Simulation summary

We ran rev-vdW-DF2 on the reaction SiBr2CH3* → SiBrCH3* + Br* on Si-terminated Mo5Si3(110) (remark: this method missed its lab check; the saddle is mainly another motion than the bond's breaking) and found that its energy barrier for the surface reaction from the adsorbed initial state is 0.19 eV.
When the aqueous cleavage of the Sn-O bond of Sn(OH)3-OGa(OH)2(H2O) (a cluster model of an oxide of In, Ga, Zn or Sn, such as IGZO or ITO) by water (hydrolysis in pure water, 3 additional explicit water molecules) is calculated with PBE0-D3(BJ)/SMD//B3LYP-D4 (remark: this method missed its lab check; the metal has fewer neighbors than in many solids, so may react far more easily than its film; the metal may hold too few waters; ωB97M-V's barriers on metals are below measured ones; forms with a further bridge, which can be much lower, were left out), the overall free-energy barrier ΔG‡ (25 °C, largest climb from the reactants or any earlier minimum) is 41.8 kJ mol⁻¹ and the log10 of the Eyring rate constant per bond (s⁻¹) in pure water at 25 °C is 5.5.
We ran HISS on F on O's site in amorphous Ga-Zn oxide (Ga:Zn = 1:5) (at an O site originally bonded to Zn at 1.96 Å, Zn at 2.00 Å, Zn at 2.02 Å, Zn at 2.03 Å) (remark: a learned potential made the glass; not checked against measurements; one site in one model) and found that its Fermi level, counted upwards from the conduction band minimum, at which the ion takes two electrons and parts into a neutral O vacancy and a distant ion (charge +1) is -0.25 eV.
We ran transition-state theory with Eckart tunneling on r2SCAN-D4//ωB97X-D3(BJ) on the oxidative addition Ir(CH2CHCH2)(CO)3(g) + CH4(g) → IrH(CH2CHCH2)(CH3)(CO)3(g) (remark: the same calculation in ωB97M-V missed its lab check on rates; may be far slower at low pressure) and found that its log₁₀ of the rate coefficient in cm³ molecule⁻¹ s⁻¹ at 100 °C in the high-pressure limit is -34.7, its log₁₀ of the rate coefficient in cm³ molecule⁻¹ s⁻¹ at 200 °C in the high-pressure limit is -30.0, its log₁₀ of the rate coefficient in cm³ molecule⁻¹ s⁻¹ at 300 °C in the high-pressure limit is -26.9 and its log₁₀ of the rate coefficient in cm³ molecule⁻¹ s⁻¹ at 400 °C in the high-pressure limit is -24.7.
We ran r²SCAN on H_i-V_Ge in α-quartz GeO2 (P3121) (C1 geometry, q = 0) and found that its hydrogen–oxygen bond distance in the defect center is 0.971 Å, its H···A distance (A = nearest acceptor faced by the defect H, here O) is 2.008 Å, its d(O–O) at the defect is 1.470 Å and its total spin magnetic moment is 1 μB.
We ran r2SCAN+rVV10//rev-vdW-DF2 on C6H6* + O* → cyclo[CCHCHCHCHCH]* + OH* on the Ir(100) surface (remark: the same calculation in rev-vdW-DF2 missed its lab check) and found that its ETS − EIS, with the reactants adsorbed separately as the initial state is 1.11 eV.
When the reaction H2O → OH* + H* (dissociative adsorption) on bare wurtzite ZnO(10-10) (1.34 nm² cell) is calculated with rev-vdW-DF2//r2SCAN+rVV10 (remark: not checked against measurements), the E(pre-reaction complex) − E(surface) − E(gas-phase reactant) is -1.15 eV and the reaction energy ΔE (separated reactants → product) is -1.15 eV.
When gaseous VCpF (name: (cyclopentadienyl)fluorovanadium) is calculated with B2GP-PLYP-D3(BJ)//ωB97X-D3(BJ) (remark: not checked against measurements; a ground state's spin is unsure; the ion is at best metastable; a dipole-bound anion wouldn't show in this basis), the adiabatic electron affinity is -0.13 eV.
When SiI3* → SiI2* + I* on O-precovered Co/Si-terminated CoSi(100) (7.7 O/nm²) (cell cross-section 1.17 nm^2) is calculated with rev-vdW-DF2 (remark: this method missed its lab check on clean surfaces' barriers; the surface itself rearranges; the layer rearranges into a lower form than its reference; the layer has a lower arrangement that the search missed; the saddle has no imaginary mode on a rigid slab; counts from the reactant's rearranged layer), the energy barrier for the surface reaction from the adsorbed initial state is 0.32 eV.
When the point defect Cr_Al in AlAs (aluminum arsenide) (most favourable atomic arrangement for each defect charge) is calculated with r²SCAN (remark: not checked against measurements), the lowest principal elastic dipole moment at charge 0 (positive sign: defect expands the lattice) is -1.9 eV, the middle principal value of the elastic dipole tensor Pij at q = 0 (positive = expands the crystal) is -1.4 eV and the P1 in the 0 charge state (elastic dipole principal values ordered P1 ≥ P2 ≥ P3, positive for dilatation of the crystal) is 4.3 eV.
We ran rev-vdW-DF2 on the reaction Rh(acac)(cod)* → Rh(cyclo[CH2CH2CHCHCH2CHCHCH])(acac)* + H* on Rh(211) precovered with 7.9 O per nm² (1.78 nm² cell, acac: acetylacetonate, cod: 1,5-cyclooctadiene) (remark: this method missed its lab check on clean surfaces' barriers; the barrier may be too high, as the path starts above the reactants' lowest state; the surface itself rearranges; the clean surface was searched harder than the layer; it binds differently on the clean surface) and found that its difference in gas-referenced transition-state energy between the covered and clean surfaces (covered − clean) is 2.61 eV.
When the recoil ejection of Cl from the surface of AlN(0001), with NH2 on three in four of the top Al atoms and NH3 on the rest, then modified (NH2 replaced by Cl: 1.0 per nm²) (kick along the outward normal to the Cl atom, which has 1 Cl-Al bond to the surface and lies 0.22 Å below the highest atom, 1.00 nm² cell at 0 K, one trajectory after a recoil of 6.736 eV) is calculated with r2SCAN molecular dynamics, the PE gain (t = 68.78 fs) is 2.97 eV.
When an ordered monolayer of the sulfonic acid C6H6O3S (R-SO3H → RSO3* + ½ H2, R = phenyl) on pristine (0001) facet of Ru (grafting density 4.54 molecules/nm², 2 per simulation cell) is calculated with rev-vdW-DF2 (remark: this kind of calculation missed its lab check; such tilts were far too large), the average tail tilt angle from the surface normal is 2 °.
When H_i-Sc_Hf in HfZrO4 (hafnium zirconium oxide) (Pc) (polar orthorhombic phase, Hf and Zr in alternate (001) planes, charge -1, spin 1/2, about C1 symmetry, nucleus: Sc with 7 O at 2.10 to 2.32 Å and 1 H at 2.36 Å, part of the defect, 3.77 Å from the atom with the most spin) is calculated with HSE06 (remark: not checked against measurements; this charge is never the stable one), the nuclear quadrupole coupling constant of ⁴⁵Sc is -7.97 MHz and the EFG asymmetry parameter η is 0.88.
We ran TASK on interstitial O near the interface of Si4O5N2 on Si(001) (2.7 Å into the amorphous Si4O5N2 from interface 1, bonded to 1 N + 1 Si at charge 0, bonded to 2 Si at charge -2) (remark: one site in one model; not converged with the cell's size; the same calculation in HSE06 missed its lab check) and found that its defect level (-1/-2) above EV of silicon is 0.33 eV.
When a Si atom (in ClH2Si; bonded to 2 H and Cl, and to 2 Cu of the surface) of reacted SiH2Cl2 (split into ClH2Si (on Cu) and Cl (on Cu)) on bare Cu(100) (coverage 0.99 per nm²) is calculated with r2SCAN ΔSCF on r2SCAN+rVV10 geometries (remark: its lab check passed, but had no case like this; other products may be lower), the Si 2p3/2 binding energy (referenced to the Fermi level, calibrated to one measured line) is 100.40 eV.
When Mg_Ga-Hf_Ga in beta-Ga2O3 (C2/m) (charge +1, spin 1/2, on the Ga site with 6 O at a mean 2.00 Å and the Ga site with 6 O at a mean 2.00 Å, about C1 symmetry, nucleus: Ga with 4 O at 1.81 to 1.92 Å, 1.92 Å from the atom with the most spin) is calculated with r2SCAN on HSE06 geometries (remark: the isotropic part lacks core polarization; in a test radical the isotropic part was over 25% off the all-electron value), the isotropic hyperfine parameter a(⁶⁹Ga) is -75.2 MHz and the axial hyperfine coupling constant b of ⁶⁹Ga (with A∥ = a + 2b) is 1.84 MHz.
When (0001)-oriented wurtzite-type ZnO between N-terminated WN(0001) electrodes at zero bias (abrupt single-domain model, 8 cation planes across the film, NiAs-type WN lattice-matched to the film by strain, polarization pointing toward higher plane numbers) is calculated with r2SCAN+rVV10 (remark: not checked against measurements; an electrode reconstructed), the out-of-plane polar displacement of cations relative to anions in cation layer 1 is 0.51 Å, the out-of-plane polar displacement of cations relative to anions in cation layer 2 is 0.61 Å, the out-of-plane polar displacement of cations relative to anions in cation layer 3 is 0.63 Å, the out-of-plane polar displacement of cations relative to anions in cation layer 4 is 0.63 Å, the out-of-plane polar displacement of cations relative to anions in cation layer 5 is 0.63 Å and the out-of-plane polar displacement of cations relative to anions in cation layer 6 is 0.63 Å.
We ran r2SCAN+rVV10 on the reaction O-H* + Si2Cl6 → O-Si(SiCl3)Cl2* + HCl (first ligand exchange; SiCl3 = trichlorosilyl) on hydroxylated bixbyite Y2O3(111) with 3.1 bridging OH/nm² (periodic surface cell, 1.94 nm²) and found that its zero-point vibrational contribution to ΔE_ads in the pre-reaction state is 0.07 eV.
When the reaction Al(MeCp)Cl* → Al(MeCp)* + Cl* on Al-terminated D023-ZrAl3(110) is calculated with harmonic transition-state theory on rev-vdW-DF2 (remark: this method missed its lab check on barriers), the log10 of the rate constant of the forward reaction in s⁻¹ at 200 °C is 11.4, the log10 of the rate constant of the forward reaction in s⁻¹ at 300 °C is 11.7, the log10 of the rate constant of the forward reaction in s⁻¹ at 400 °C is 11.9 and the base-10 logarithm of the per-site reverse rate constant in s⁻¹ at 300 °C and unit coverages is 11.3.
We ran ωB97M-V//r2SCAN+rVV10 on the reaction O-H* + O-WF5* → (O)2WF4* + HF (later ligand exchange; following O-H* + WF6 → O-WF5* + HF; the grafted W is bonded to one O of the surface) on hydroxylated α-cristobalite SiO2(101) with 4.9 single silanols per nm² (periodic surface cell, 1.63 nm²) (remark: r2SCAN+rVV10 missed its lab check on barriers) and found that its activation energy Ea is 1.28 eV and its reverse barrier from the adsorbed products is 0.40 eV.
We ran r2SCAN with a full core hole on an O atom (of a hydroxyl; neighbours Zn at 2.04 Å (which has 4 O), Zn at 2.13 Å (4 O), Zn at 2.17 Å (5 O); H at 0.975 Å; 0.97 Å from the defect) at interstitial H (charge +1; as a hydroxyl; nearest metals Zn at 2.4 Å, Zn at 2.4 Å, Zn at 2.5 Å, Zn at 2.8 Å and Zn at 2.8 Å) in amorphous indium-zinc oxide (1:5 In:Zn) (broadening of 1 eV, energy axis shifted so the ZnO peak matches experiment) (remark: not checked against measurements; a learned potential made the glass) and found that its O K-edge XANES peak height (absolute cross section, peak 1 of 3) is 1.51 Mb, its σ_peak (O K-edge, 2nd of 3 peaks) is 0.95 Mb and its O K-edge absorption cross section at the 3rd of 3 peaks is 0.52 Mb.
When the point defect B_i in c-BN (overall spin moment 0 μB when the defect charge is +3, 1 μB when it is +2) is calculated with DD-r2SCAN (remark: one charge is never the lowest (negative U)), the (+3/+2) CTL above the VBM is 3.43 eV and the (+3/+2) CTL below the CBM is 3.25 eV.
We ran r²SCAN on an O atom (of a hydroxyl; neighbours Ga at 1.91 Å (which has 4 O), Ga at 1.93 Å (5 O); H at 0.983 Å; 0.98 Å from the defect) at interstitial H (charge +1; as a hydroxyl; nearest metals Ga at 2.4 Å, Ga at 2.4 Å, Ga at 2.8 Å, Zn at 2.9 Å and Ga at 3.0 Å) in amorphous indium gallium zinc oxide with an atomic ratio of In:Ga:Zn = 1:4:1 (remark: such values missed their lab check; a learned potential made the glass) and found that its ¹⁷O quadrupole coupling C_Q (eQV_zz/h) is 6.22 MHz and its EFG asymmetry parameter η is 0.57.
When Zr on Hf's site next to interstitial N in monoclinic HfO2 (P21/c) (charge 0, spin 1/2, about C1 symmetry, nucleus: O with 3 Hf at 2.15 to 2.24 Å and 1 Zr at 2.27 Å, 2.76 Å from the atom with the most spin) is calculated with r2SCAN on HSE06 geometries (remark: this charge is never the stable one), the CQ(¹⁷O) is -0.67 MHz and the Voronoi spin population of the atom is 0.032 electrons.
When Mg substituting for Ti at the coincidence interface of C54 TiSi2(001) with Si-terminated 3C-SiC(111) (substituting on the most open Ti site, one solute atom per 0.59 nm², matched at 3:7 surface cells, rotated by 10.7°, SiC strained by 1.6% and 1%, with a the shortest axis and c the longest) is calculated with r²SCAN (remark: not checked against measurements; an idealized interface, with no sites tried inside the SiC), the ΔE_seg from a substitutional site in bulk TiSi2 (negative = attractive) is -0.30 eV.
We ran ωB97M-V//r2SCAN+rVV10 on adsorbed O2 on Ge(110):H with every surface Ge site bearing one H (coverage 0.74 per nm², reacted: split into OH (with H from the surface, on Ge) and O (on Ge), 1 O-O bond opened) (remark: not checked against measurements; other products may be lower) and found that its energy change on reactive adsorption of the gas-phase molecule (negative if exothermic) is -3.21 eV.
When a surface Mo atom (bonded to 10 Mo, and to N and C of the adsorbate; 0.1 Å above the adsorbate-free surface's top heavy atom) beside reacted SiH2(NEt2)2 (split into C8H21N2Si (on Mo) and H (on Mo)) on pristine molybdenum (110) substrate (adsorbate coverage of 0.65 per nm²) is calculated with r2SCAN+rVV10 (remark: other products may be lower), the minimum bond distance r_min(Mo–Mo) is 2.68 Å, the maximum bond distance r_max(Mo–Mo) is 3.18 Å, the molybdenum–nitrogen bond distance to the adsorbate is 2.22 Å and the molybdenum–carbon bond distance to the adsorbate is 2.53 Å.
We ran HSE06 on V_O near the orthorhombic HfO2(100)/amorphous SiO2 interface (o-HfO2, d = 0.7 Å from interface 1, 2 Hf neighbours) (remark: one site in one model) and found that its total spin magnetization in charge state +2 is 0.00 μB and its shortest Hf–Hf internuclear distance across the vacancy with defect charge q = +2 is 3.92 Å.
We ran DD-PBE0 on HSE06 geometries on V_P-S_P in InP (indium phosphide) (charge +1, spin 1/2, about C1 symmetry, nucleus: P with 4 In at 2.54 to 2.58 Å, 6.43 Å from the atom with the most spin) (remark: this charge is never the stable one; the isotropic part lacks core polarization) and found that its isotropic ³¹P hyperfine coupling constant is 127 MHz and its ³¹P dipolar HFC A_dip (A∥ = A_iso + 2A_dip) is 15.4 MHz.
When an O atom (neighbours Ga at 1.84 Å (which has 5 O), Ga at 2.01 Å (6 O), In at 2.14 Å (5 O), In at 2.33 Å (5 O); 2.84 Å from the defect) at an O vacancy holding one H (charge +1; as H on metal; the missing O was bonded to 4 In; nearest metals In at 2.2 Å, In at 2.4 Å, In at 2.6 Å, In at 2.7 Å and Ga at 2.9 Å) in amorphous indium-gallium oxide (3:1 In:Ga) is calculated with r²SCAN (remark: such values missed their lab check; a learned potential made the glass), the ¹⁷O quadrupole coupling C_Q (eQV_zz/h) is 2.68 MHz and the EFG asymmetry parameter η is 0.33.
We ran rev-vdW-DF2 on the reaction RuCl4* + H* → RuCl3* + HCl* on Al-terminated RuAl(100) precovered with 16.7 H per nm² (1.07 nm² cell) (remark: this method missed its lab check on clean surfaces' barriers; the barrier may be too high, as the path starts above the reactants' lowest state; the layer rearranges into a higher form than its reference, and a lower one may exist; only an estimate, as no saddle converged; the clean surface's value is doubtful; further bonds break past the saddle) and found that its difference in gas-referenced transition-state energy between the covered and clean surfaces (covered − clean) is 1.03 eV.